Q: What does PET-MAD-S 1.6 (machine-learned potential) give for PbCl2F (space group I4/mmm)?
A: The highest Γ-point phonon frequency of the simulation cell is 395.7 cm-1.

Q: What does SevenNet-0 (machine-learned potential) give for Mo$_8$Co$_5$Ir$_3$ (space group Fmm2, no. 42)?
A: The highest Γ-point phonon frequency of the simulation cell is 223.8 cm-1 and the enthalpy of mixing ΔH$_{mix}$ from the Pmma end members MoIr and MoCo is 14.98 meV atom⁻¹.

Task: estimate the PET-OMat-S (machine-learned potential) result for Au$_3$Ag$_2$BiIn$_2$ (space group Fmmm, no. 69).
Answer: highest Γ-point phonon frequency of the simulation cell 138.6 cm-1

Task: estimate the r2SCAN meta-GGA result for Sc$_2$Mn$_2$FeCo$_3$C$_2$ (space group Fmmm, no. 69) (remark: doubtful).
Answer: highest Γ-point phonon frequency of the simulation cell 686.7 cm-1, orbital moment m$_{orb}$ of the most strongly magnetic element 0.029 μ_B and enthalpy of mixing ΔH$_{mix}$ from the P4/mmm end members ScMnCo$_2$C and ScMnFe$_2$C 9.088 meV atom⁻¹

Task: estimate the MACE-MPA-0 (machine-learned potential) result for Pt12Al3Ga (space group P-42m).
Answer: highest Γ-point phonon frequency of the simulation cell 329.2 cm-1 and enthalpy of mixing ΔH$_{mix}$ from the I4/mcm end members Pt$_3$Al and Pt$_3$Ga 0.565 meV atom⁻¹

Task: estimate the SevenNet-l3i5 (machine-learned potential) result for AgGaSO (space group I2$_1$2$_1$2$_1$, no. 24).
Answer: highest Γ-point phonon frequency of the simulation cell 617.6 cm-1 and enthalpy of mixing ΔH$_{mix}$ from the I$\bar{4}$2d end members AgGaS$_2$ and AgGaO$_2$ 27.51 meV atom⁻¹

Task: estimate the PET-OMAD-S (machine-learned potential) result for Ba$_3$Ag$_3$AlCd$_2$Ge$_6$ (space group F222, no. 22).
Answer: highest Γ-point phonon frequency of the simulation cell 248.2 cm-1 and enthalpy of mixing ΔH$_{mix}$ from the I$\bar{4}$m2 end members BaAgAlGe$_2$ and BaAgCdGe$_2$ -7.017 meV atom⁻¹

Task: estimate the SevenNet-0 (machine-learned potential) result for MoInO$_4$ (space group P2$_1$/c, no. 14).
Answer: highest Γ-point phonon frequency of the simulation cell 634.3 cm-1

Task: estimate the MACE-MPA-0 (machine-learned potential) result for ZrCo$_5$NiSi$_6$ (space group Cmm2, no. 35).
Answer: highest Γ-point phonon frequency of the simulation cell 422.3 cm-1 and enthalpy of mixing ΔH$_{mix}$ from the P6/mmm end members ZrCo$_6$Si$_6$ and ZrNi$_6$Si$_6$ -3.494 meV atom⁻¹

Task: estimate the PET-OMat-S (machine-learned potential) result for ZnTaVO$_6$ (space group Cm, no. 8).
Answer: highest Γ-point phonon frequency of the simulation cell 918.0 cm-1

Task: estimate the SevenNet-0 (machine-learned potential) result for Mo$_4$Pd$_3$Pt$_5$ (space group C2, no. 5).
Answer: highest Γ-point phonon frequency of the simulation cell 188.9 cm-1 and enthalpy of mixing ΔH$_{mix}$ from the Immm end members MoPt$_2$ and MoPd$_2$ -42.69 meV atom⁻¹

Task: estimate the MACE-MPA-0 (machine-learned potential) result for La$_4$Cu$_4$S$_7$O (space group R3m, no. 160).
Answer: highest Γ-point phonon frequency of the simulation cell 466.9 cm-1

Task: estimate the GGA-PBEsol result for HfSn$_3$S$_8$ (space group R$\bar{3}$m, no. 166).
Answer: highest Γ-point phonon frequency of the simulation cell 329.7 cm-1 and enthalpy of mixing ΔH$_{mix}$ from the Fd$\bar{3}$m end members SnS$_2$ and HfS$_2$ 49.85 meV atom⁻¹

Q: What does r2SCAN meta-GGA give for Pb$_6$S$_2$Te$_3$Se (space group Cm, no. 8)?
A: The highest Γ-point phonon frequency of the simulation cell is 186.4 cm-1 and the enthalpy of mixing ΔH$_{mix}$ from the P$\bar{3}$m1 end members Pb$_3$STe$_2$ and Pb$_3$SSe$_2$ is 5.536 meV atom⁻¹.

Q: What does SevenNet-0 (machine-learned potential) give for Pd3Se4 (space group C2/m)?
A: The highest Γ-point phonon frequency of the simulation cell is 166.2 cm-1.

Q: What does MACE-MPA-0 (machine-learned potential) give for Pt$_8$CuAg$_3$ (space group P$\bar{4}$m2, no. 115)?
A: The highest Γ-point phonon frequency of the simulation cell is 250.3 cm-1.

Task: estimate the r2SCAN meta-GGA result for Mn$_3$CuIn$_4$ (space group I4/mmm, no. 139) (remark: not the ground state; doubtful).
Answer: highest Γ-point phonon frequency of the simulation cell 216.1 cm-1 and enthalpy of mixing ΔH$_{mix}$ from the P4/mmm end members MnIn and CuIn -6.141 meV atom⁻¹

Q: What does DFT-LDA give for FeCo$_4$Si$_3$ (space group Cmmm, no. 65) (remark: doubtful)?
A: The highest Γ-point phonon frequency of the simulation cell is 480.5 cm-1, the magneto-crystalline anisotropy energy per atom (positive values indicate an easy axis) is -0.010 meV atom⁻¹, the MCA energy density (+ easy axis, − easy plane) is -0.168 MJ/m³ and the orbital moment m$_{orb}$ of the most strongly magnetic element is 0.006 μ_B.

Task: estimate the PET-OMat-S (machine-learned potential) result for In$_2$Ga$_2$SeS$_3$ (space group Fmm2, no. 42).
Answer: highest Γ-point phonon frequency of the simulation cell 350.3 cm-1

Task: estimate the vdW-DF-cx result for KLiNb2O6 (space group R3).
Answer: highest Γ-point phonon frequency of the simulation cell 896.2 cm-1

Q: What does PET-OMat-S (machine-learned potential) give for Ca$_2$Au$_3$Ag (space group Fmmm, no. 69)?
A: The highest Γ-point phonon frequency of the simulation cell is 201.6 cm-1.

Q: What does rigid-ion Morse (force field) give for BaCa$_2$MgSnSiO$_8$ (space group P3, no. 143)?
A: The highest Γ-point phonon frequency of the simulation cell is 883.8 cm-1.

Q: What does PET-MAD-S 1.6 (machine-learned potential) give for Sc$_4$Bi$_4$Te$_3$Se (space group I4mm, no. 107)?
A: The highest Γ-point phonon frequency of the simulation cell is 225.3 cm-1.

Task: estimate the PET-OMat-S (machine-learned potential) result for Pd$_3$Au$_3$Ag$_3$In$_5$Sn (space group R3, no. 146).
Answer: highest Γ-point phonon frequency of the simulation cell 178.9 cm-1

Task: estimate the MACE-MPA-0 (machine-learned potential) result for CsRb3C4O4 (space group Amm2).
Answer: highest Γ-point phonon frequency of the simulation cell 1931 cm-1

Q: What does PET-OMat-S (machine-learned potential) give for BeHg3Te2S2 (space group Amm2)?
A: The highest Γ-point phonon frequency of the simulation cell is 417.1 cm-1.

Task: estimate the PET-OMAD-S+D3(BJ) (machine-learned potential) result for In$_2$Al$_5$GaTe$_4$S$_4$ (space group Cm, no. 8).
Answer: highest Γ-point phonon frequency of the simulation cell 433.5 cm-1 and enthalpy of mixing ΔH$_{mix}$ from the P3m1 end members InGa$_3$Te$_2$S$_2$ and InAl$_3$Te$_2$S$_2$ 2.822 meV atom⁻¹

Task: estimate the PET-MAD-S 1.6 (machine-learned potential) result for Sr$_2$Ni$_2$S$_5$O (space group Amm2, no. 38) (remark: doubtful: it relaxed to a cell whose proportions differ from the given one's by over 8%).
Answer: highest Γ-point phonon frequency of the simulation cell 541.0 cm-1 and enthalpy of mixing ΔH$_{mix}$ from the P63/mmc end members SrNiO$_3$ and SrNiS$_3$ 65.75 meV atom⁻¹

Q: What does GGA-PBEsol give for B$_8$C$_4$Se$_3$S (space group C2, no. 5)?
A: The highest Γ-point phonon frequency of the simulation cell is 998.3 cm-1, the median energy of optical transitions is 6.575 eV and the enthalpy of mixing ΔH$_{mix}$ from the I$\bar{4}$2d end members B$_2$CS and B$_2$CSe is 11.20 meV atom⁻¹.

Q: What does GGA-PBEsol give for BaCaMgMoO6 (space group F-43m)?
A: The highest Γ-point phonon frequency of the simulation cell is 818.5 cm-1.

Q: What does GGA-PBEsol give for Ba$_2$Sr$_2$SO$_3$ (space group I4/mmm, no. 139)?
A: The highest Γ-point phonon frequency of the simulation cell is 340.0 cm-1.

Q: What does rVV10 give for the lithium iridium iodide Li₂IrI₆ (space group #162)?
A: The highest Γ-point phonon frequency of the simulation cell is 236.6 cm-1.